First-principles data

Calculations on magnesium hafnium nitride (MgHf3N4) (Pm-3m) with PET-MAD-S 1.6 (machine-learned potential) (remark: without LO-TO splitting) yield an ω_max(Γ) of 520 cm^-1.
Calculations on NbRu3 intermetallic (Pm-3m) (on the lattice of NbNi3) with PBEsol (remark: without LO-TO splitting) yield an ω_max(Γ) of 322 cm^-1.
With PET-OMAD-S (machine-learned potential), we obtain for lanthanum copper gallium germanide (LaCu2GaGe) (I4mm) (remark: without LO-TO splitting) an ω_max(Γ) of 204 cm^-1.
With rVV10, we obtain for Cl1 F4 N1 O1 (I4cm) (at 3 GPa) (remark: without LO-TO splitting) an ω_max(Γ) of 2153 cm^-1.